First-principles data

Ti<sub>3</sub>SnO<sub>8</sub> (space group Cmmm, No. 65) was studied in r²SCAN, where its crystallographic density D<sub>x</sub> equals 4.99 g cm⁻³, its energy above the lowest-energy combination of other phases equals 35 meV atom⁻¹ and its atomization energy per atom equals 6.26 eV/atom.
Ta<sub>2</sub>W (space group I4/mmm, No. 139) was studied in r2SCAN+rVV10, where its crystallographic density D<sub>x</sub> equals 17.68 g cm⁻³, its energy above the lowest-energy combination of other phases equals -1 meV atom⁻¹, its atomization energy per atom equals 8.44 eV/atom and its DOS at E<sub>F</sub> equals 0.88 per eV per atom.
Within r2SCAN+U, Au<sub>3</sub>V<sub>2</sub>O<sub>8</sub> (space group P-1, No. 2) is found to have a crystallographic density D<sub>x</sub> of 7.43 g cm⁻³, an energy above the lowest-energy combination of other phases of 115 meV atom⁻¹ and a DOS at E<sub>F</sub> of 0.07 per eV per atom.
GeMo<sub>2</sub>O<sub>8</sub> (space group P2/c, No. 13) was studied in r²SCAN, where its crystallographic density D<sub>x</sub> equals 5.32 g cm⁻³, its energy above the lowest-energy combination of other phases equals 86 meV atom⁻¹ and its atomization energy per atom equals 5.36 eV/atom.
YPdGa<sub>2</sub> (space group Cmcm, No. 63) was studied in r²SCAN, where its crystallographic density D<sub>x</sub> equals 7.58 g cm⁻³, its energy above the lowest-energy combination of other phases equals -22 meV atom⁻¹, its atomization energy per atom equals 4.33 eV/atom and its DOS at E<sub>F</sub> equals 0.38 per eV per atom.
Within r²SCAN, Ca<sub>3</sub>In<sub>4</sub>O<sub>9</sub> (space group Cmm2, No. 35) is found to have a crystallographic density D<sub>x</sub> of 4.85 g cm⁻³, an energy above the lowest-energy combination of other phases of 212 meV atom⁻¹ and an atomization energy per atom of 4.76 eV/atom.
Within r²SCAN, Y<sub>2</sub>RuGa<sub>4</sub>Si<sub>2</sub> (space group I4/mmm, No. 139) is found to have a crystallographic density D<sub>x</sub> of 5.99 g cm⁻³, an energy above the lowest-energy combination of other phases of 143 meV atom⁻¹, an atomization energy per atom of 4.48 eV/atom and a DOS at E<sub>F</sub> of 0.40 per eV per atom.
Ru<sub>3</sub>GaGe<sub>2</sub> (space group P-3m1, No. 164) was studied in r²SCAN, where its crystallographic density D<sub>x</sub> equals 10.61 g cm⁻³, its energy above the lowest-energy combination of other phases equals 4 meV atom⁻¹, its atomization energy per atom equals 5.20 eV/atom and its DOS at E<sub>F</sub> equals 0.26 per eV per atom.
Sc5Ga2Bi (space group I4/mcm) was studied in r²SCAN, where its crystallographic density D<sub>x</sub> equals 5.41 g cm⁻³, its energy above the lowest-energy combination of other phases equals 2 meV atom⁻¹, its atomization energy per atom equals 4.16 eV/atom and its DOS at E<sub>F</sub> equals 0.85 per eV per atom.
Rb<sub>2</sub>Mn<sub>3</sub>O<sub>4</sub> (space group C2/c, No. 15) was studied in r²SCAN, where its crystallographic density D<sub>x</sub> equals 4.67 g cm⁻³, its energy above the lowest-energy combination of other phases equals 7 meV atom⁻¹ and its atomization energy per atom equals 4.25 eV/atom.
Os<sub>2</sub>Ge<sub>3</sub> (space group Pbcn, No. 60) was studied in r²SCAN, where its crystallographic density D<sub>x</sub> equals 12.90 g cm⁻³, its energy above the lowest-energy combination of other phases equals -4 meV atom⁻¹ and its atomization energy per atom equals 5.63 eV/atom. Experiment gives it a density of 12.82 g/cm³ (orthorhombic Ru2Ge3 type, X-ray density).
Y<sub>8</sub>P<sub>3</sub>S<sub>4</sub> (space group C2/m, No. 12) was studied in r²SCAN, where its crystallographic density D<sub>x</sub> equals 4.49 g cm⁻³, its energy above the lowest-energy combination of other phases equals 17 meV atom⁻¹, its atomization energy per atom equals 5.67 eV/atom and its DOS at E<sub>F</sub> equals 0.36 per eV per atom.
Within vdW-DF-cx, HfWSi (space group Pnma) is found to have a crystallographic density D<sub>x</sub> of 13.26 g cm⁻³, an energy above the lowest-energy combination of other phases of -27 meV atom⁻¹ and a DOS at E<sub>F</sub> of 0.41 per eV per atom.
Na<sub>2</sub>CdGeO<sub>4</sub> (space group I-4, No. 82) was studied in r²SCAN, where its crystallographic density D<sub>x</sub> equals 4.22 g cm⁻³, its energy above the lowest-energy combination of other phases equals 17 meV atom⁻¹ and its atomization energy per atom equals 4.07 eV/atom.
Within r2SCAN+U, KCoO<sub>2</sub> (space group P6<sub>3</sub>/mmc, No. 194) is found to have a crystallographic density D<sub>x</sub> of 4.91 g cm⁻³ and an energy above the lowest-energy combination of other phases of 73 meV atom⁻¹. In the lab, KCoO2 (tetragonal, P4/nmm) shows a density of 3.65 g/cm³ (powder, directly measured, not X-ray density).
Within r²SCAN, LiHoSe<sub>2</sub> (space group R-3m, No. 166) is found to have a crystallographic density D<sub>x</sub> of 5.99 g cm⁻³ and an energy above the lowest-energy combination of other phases of -55 meV atom⁻¹.
Within optB86b-vdW, Y<sub>2</sub>InGe<sub>2</sub> (space group P4/mbm, No. 127) is found to have a crystallographic density D<sub>x</sub> of 6.45 g cm⁻³, an energy above the lowest-energy combination of other phases of 7 meV atom⁻¹ and a DOS at E<sub>F</sub> of 0.47 per eV per atom.
HoNiCu4 (space group P-6m2) was studied in r²SCAN, where its crystallographic density D<sub>x</sub> equals 9.43 g cm⁻³, its energy above the lowest-energy combination of other phases equals -6 meV atom⁻¹ and its DOS at E<sub>F</sub> equals 0.50 per eV per atom.
Within r²SCAN, Fe3Ga4 (space group C2/m) is found to have a crystallographic density D<sub>x</sub> of 7.73 g cm⁻³, an energy above the lowest-energy combination of other phases of -1 meV atom⁻¹, an atomization energy per atom of 3.73 eV/atom and a DOS at E<sub>F</sub> of 0.35 per eV per atom. In the lab, it shows a density of 7.58 g/cm³ (Fe3Ga4 type, monoclinic, direct density measurement).
Within r²SCAN, ZrNbCu (space group P4/nmm, No. 129) is found to have a crystallographic density D<sub>x</sub> of 7.83 g cm⁻³, an energy above the lowest-energy combination of other phases of 33 meV atom⁻¹, an atomization energy per atom of 5.40 eV/atom and a DOS at E<sub>F</sub> of 0.84 per eV per atom.
Within r2SCAN+rVV10, LiSmTe2 (space group R-3m) is found to have a crystallographic density D<sub>x</sub> of 5.83 g cm⁻³ and an energy above the lowest-energy combination of other phases of -15 meV atom⁻¹.
Pr<sub>3</sub>GaTe<sub>2</sub> (space group C2/m, No. 12) was studied in r2SCAN+rVV10, where its crystallographic density D<sub>x</sub> equals 6.55 g cm⁻³, its energy above the lowest-energy combination of other phases equals 16 meV atom⁻¹ and its DOS at E<sub>F</sub> equals 0.24 per eV per atom.
Within r2SCAN+U, TiVO4 (space group Cmmm) is found to have a crystallographic density D<sub>x</sub> of 4.45 g cm⁻³ and an energy above the lowest-energy combination of other phases of 25 meV atom⁻¹.
Within rev-vdW-DF2, Ho<sub>2</sub>Hg (space group I4/mmm, No. 139) is found to have a crystallographic density D<sub>x</sub> of 11.07 g cm⁻³ and a DOS at E<sub>F</sub> of 1.19 per eV per atom.
Within r²SCAN, Mn<sub>7</sub>PtN<sub>2</sub> (space group P4/mmm, No. 123) is found to have a crystallographic density D<sub>x</sub> of 7.99 g cm⁻³, an energy above the lowest-energy combination of other phases of 8 meV atom⁻¹, an atomization energy per atom of 4.27 eV/atom and a DOS at E<sub>F</sub> of 0.50 per eV per atom.
Within r2SCAN+rVV10, niobium disulphide (NbS<sub>2</sub>) (space group P-6m2, No. 187) is found to have a crystallographic density D<sub>x</sub> of 4.42 g cm⁻³, an energy above the lowest-energy combination of other phases of 0 meV atom⁻¹ and a DOS at E<sub>F</sub> of 0.49 per eV per atom. When NbS2 (phase not stated) is measured, the density is 4.4 g/cm³.
Ba<sub>4</sub>Cu<sub>2</sub>O<sub>7</sub> (space group C2/m, No. 12) was studied in r2SCAN+U, where its crystallographic density D<sub>x</sub> equals 5.54 g cm⁻³ and its energy above the lowest-energy combination of other phases equals 108 meV atom⁻¹.
Within r²SCAN, Ag2MnSiSe4 (space group Pc) is found to have a crystallographic density D<sub>x</sub> of 5.13 g cm⁻³, an energy above the lowest-energy combination of other phases of 4 meV atom⁻¹ and an atomization energy per atom of 3.46 eV/atom.
Within r2SCAN+U, Ni<sub>2</sub>Mn<sub>3</sub>O<sub>8</sub> (space group Pmn2<sub>1</sub>, No. 31) is found to have a crystallographic density D<sub>x</sub> of 5.25 g cm⁻³ and an energy above the lowest-energy combination of other phases of 35 meV atom⁻¹.
Within r²SCAN, BiGaSe3 (space group P21/m) is found to have a crystallographic density D<sub>x</sub> of 5.67 g cm⁻³, an energy above the lowest-energy combination of other phases of 37 meV atom⁻¹ and an atomization energy per atom of 3.07 eV/atom.
wurtzite-derived Zn<sub>2</sub>PN<sub>3</sub> was studied in r²SCAN, where its crystallographic density D<sub>x</sub> equals 5.40 g cm⁻³, its energy above the lowest-energy combination of other phases equals -202 meV atom⁻¹ and its atomization energy per atom equals 4.00 eV/atom.
Ca<sub>4</sub>GaSi<sub>3</sub> (space group Pmm2, No. 25) was studied in r2SCAN+rVV10, where its crystallographic density D<sub>x</sub> equals 2.70 g cm⁻³, its energy above the lowest-energy combination of other phases equals -2 meV atom⁻¹, its atomization energy per atom equals 3.91 eV/atom and its DOS at E<sub>F</sub> equals 0.22 per eV per atom.